Calculated properties

Calculations on Ag₃Au₃Ta₂Te₈ in R3m (temperature: 300, bands: hse06, carriers: holes, doping: 19) with AMSET without the carriers' screening of phonons (r2SCAN's bands fitted to HSE06's, with spin-orbit coupling) yield an AMSET-calculated hole mobility μh at room temperature of 196 cm² V⁻¹ s⁻¹, a μh (AMSET, 300 K, second-best axis) of 198 cm² V⁻¹ s⁻¹, a relative contribution of polar optical phonons to hole scattering in the pure crystal at room temperature of 91 %, a 1/τ_POP (holes, pure crystal, 300 K) of 19.6 per ps, a μp from AMSET at room temperature and 10¹⁹ holes/cm³ of 101 cm² V⁻¹ s⁻¹ and an AMSET electrical conductivity at room temperature for a hole concentration of 10¹⁹ cm⁻³ of 162 S/cm.

With r²SCAN, we obtain for ZnAl2GeN4 in I-4 a modulus of elasticity in shear of 118 GPa and a tensile modulus of 297 GPa.

With r2SCAN+rVV10, we obtain for In₇Se₂S₇ in C2/m a ΔEf of -0.68 eV per atom.

Calculations on Nb₂Co₂InBi in I-42d (temperature: 900, bands: hse06, carriers: electrons, doping: 19) with strained cells' stresses (r2SCAN+rVV10) yield a P-wave modulus M as provided to AMSET of 260 GPa.

With r²SCAN, we obtain for Ag2SiO3 in Cmc21 a K0 of 84 GPa.

With r²SCAN, we obtain for the (1 0 2) surface plane of CaMgSi (calcium magnesium silicide) in Pnma a surface energy γ of 0.97 J m⁻².

Calculations on Fe₂Co₇Al₂B₈ in Immm with r2SCAN, harmonic yield a minimum optical phonon frequency at q = 0 (r2SCAN, imaginary given as negative) of 78 1/cm, a max. phonon frequency at q = 0 (r2SCAN, without NAC) of 785 1/cm, a softest cell-doubling zone-boundary phonon in r2SCAN (imaginary frequencies given as negative) of 38 1/cm, a most negative vibrational frequency with the r2SCAN meta-GGA (0 if all frequencies are real) of 0 1/cm, a highest phonon frequency calculated with r2SCAN of 810 1/cm and a mean phonon wavenumber at the r²SCAN level of 395 1/cm.

With anisotropic Eliashberg theory in r2SCAN, we obtain for TbAl in Pm-3m an anisotropic Migdal–Eliashberg critical temperature Tc calculated with r²SCAN of 0.0 K.

Calculations on the (11-22) Al₃AsS₆ surface in P6₃ with r²SCAN (remark: may be polar) yield a surface energy γ of 0.44 J m⁻².

Calculations on NaSbTeO₆ in P312 with r2SCAN+rVV10 yield a crystallographic density Dx of 5.19 g/cm3, a formation energy with respect to competing phases of -38 meV atom⁻¹ and a cohesive energy of the solid of 4.13 eV per atom.

With r2SCAN+rVV10, we obtain for Tl₂HgSnTe₄ in I-42m (temperature: 300) a κL along the highest-κ direction at room temperature (r2SCAN, BTE) of 0.43 W/(m·K), a direction-averaged phonon thermal conductivity of the isotopically pure crystal at room temperature from the Boltzmann transport equation with r2SCAN of 0.30 W/(m·K), a proportion of heat-carrying phonon scattering due to four-phonon interactions in an r2SCAN BTE calculation at room temperature of 28.9 %, a phonon mean free path at 50% cumulative lattice thermal conductivity at room temperature (BTE, r2SCAN) of 9.6 nm, a r2SCAN phonon thermal conductivity in the a direction at room temperature from Boltzmann transport theory of 0.24 W/(m·K) and a lattice thermal conductivity along the b axis at room temperature (BTE, r2SCAN) of 0.24 W/(m·K).

With r²SCAN, we obtain for Ta₃Tc in P4/nmm a mean atomic volume of 16.9 A^3/atom.

Calculations on Cs₃K₃Pd₂PtC₆ in Cm with r²SCAN yield a crystallographic density Dx of 4.14 g/cm3, a formation energy with respect to competing phases of 12 meV atom⁻¹ and a cohesive energy of the solid of 4.37 eV per atom.

Calculations on the (2 1 1) V₃W surface in Pm-3n with r²SCAN yield a surface energy γ of 2.91 J m⁻².

With r²SCAN, we obtain for LiYMgWN₄ in Pc (remark: without LO-TO splitting) a maximum zone-center phonon frequency (no LO-TO splitting) of 903 1/cm.

With Boltzmann equation in r2SCAN, with Be's mass set to 45, we obtain for Be₂GeO₄ in R-3 (temperature: 300, mass of: Be, mass: 45.0) an orientation-averaged phonon thermal conductivity at room temperature from the Boltzmann transport equation using r²SCAN and a modified mass for one element of 26.85 W/(m·K), a phonon thermal conductivity κph in the highest-κ direction at room temperature, from the Boltzmann equation with r2SCAN and a modified mass for one element of 37.00 W/(m·K), a lattice thermal conductivity along the least conductive direction at room temperature (BTE, r2SCAN, one element's atomic mass modified) of 21.77 W/(m·K), a κ_lat anisotropy ratio (max/min) at room temperature from the r2SCAN phonon BTE with mass substitution on a single element of 1.70, an orientationally averaged lattice thermal conductivity κl at room temperature with monoisotopic elements and mass substitution on one species (Peierls–Boltzmann equation, r2SCAN) of 27.33 W/(m·K) and an average frequency-normalised phonon broadening at room temperature from Boltzmann transport in r2SCAN with a modified mass for one element of 0.79 %.

With HSE06 with spin-orbit coupling, we obtain for rhombohedral cesium lead fluoride a uniaxial spin fraction at the CB edge (HSE06) of 50 %, a HSE06 spin splitting at the conduction band minimum of 337 meV, a HSE06 band-gap energy (SOC included) of 3.79 eV, a fraction of the valence-band-edge spin texture along a single axis (HSE06) of 50 %, a HSE06 spin splitting at the valence band maximum of 30 meV and a linear-in-k spin-splitting parameter of the valence band edge from HSE06 of 0.42 eV Å.

Calculations on FeGaRh2O6 in Pmmn with r2SCAN+U yield a mean atomic volume of 10.7 A^3/atom.

With HSE06, we obtain for CuSiB6 in P21/c (no spin) a calculated min. direct gap of 1.92 eV and a crystallographic density Dx of 3.67 g/cm3.

With r2SCAN with the coupling to phonons, we obtain for TlBaCu4Se4 in Cmmm a r2SCAN Sommerfeld coefficient of 20.10 mJ/(mol K²).

Calculations on K₄Ga₃AlO₈ in Pca2₁ with r²SCAN yield a formation energy with respect to competing phases of 2 meV atom⁻¹.

With Boltzmann equation in PET-MAD, on a structure that the potential relaxed and DFT didn't, we obtain for TlPbCuSiO4 in P21/c (temperature: 300) an off-diagonal share of the lattice thermal conductivity at room temperature in an MLIP-based BTE calculation of 46.49 %, a relative contribution of four-phonon processes to the scattering of heat-carrying modes at room temperature, from the Boltzmann transport equation with a machine-learned potential of 20.7 %, a Λ50 at room temperature (phonon BTE, MLIP) of 3.9 nm, a κL along a at room temperature (MLIP, BTE) of 0.58 W/(m·K), a lattice thermal conductivity along the b axis at room temperature from the Boltzmann transport equation with a machine-learning potential of 0.57 W/(m·K) and a κL,c(300 K) from MLIP + phonon BTE of 0.48 W/(m·K).

Calculations on Rb₁₆HgZn₄P₈ in R-3m with HSE06 yield a mean atomic volume of 38.0 A^3/atom.

With r²SCAN, we obtain for the (0 1 1) α-magnesium sesquicarbide surface an ionization potential (IP) of 3.66 eV.

Calculations on B₁₈O₂₁N₄ in R32 with HSE06 yield a calculated min. direct gap of 7.08 eV, a crystallographic density Dx of 0.53 g/cm3 and a formation energy with respect to competing phases of 13 meV atom⁻¹.

Calculations on LiLu₂AgMg₈S₁₂ in P1 with r²SCAN yield a magnetization M of 0.00 μB per atom.

Calculations on AlMoO3 in Cm with HSE06 yield a ΔEf of -2.36 eV per atom.

With r²SCAN, we obtain for Cu₃Au₃Nb₂Se₈ in P222 a ΔEf of -0.51 eV per atom.

With HSE06, we obtain for pyrochlore La2Hf2O7 in Fd-3m a calculated min. direct gap of 5.98 eV and a calculated band gap including spin-orbit coupling of 5.90 eV. As measured, La2Hf2O7 (pyrochlore, Fd-3m) has an optical gap of 5.55 eV (film, indirect, annealed at 950 C, transmittance Tauc plot).

Calculations on Re₄Os₄Ge₃Si₁₀ in C2/c with r²SCAN yield a ΔEf of -0.29 eV per atom.

Calculations on the (1 1 0) tetragonal germanium phosphide surface with r²SCAN yield a work function of 4.48 eV.

Calculations on α-Al2O3 in R-3c with r²SCAN yield a crystallographic density Dx of 3.99 g/cm3, a formation energy with respect to competing phases of -313 meV atom⁻¹ and a cohesive energy of the solid of 6.45 eV per atom. In experiments on it, the density is 3.98 g/cm³ (sapphire, 293 K) and the cohesive energy is 3052 kJ/mol (α, 0 K, from formation enthalpies).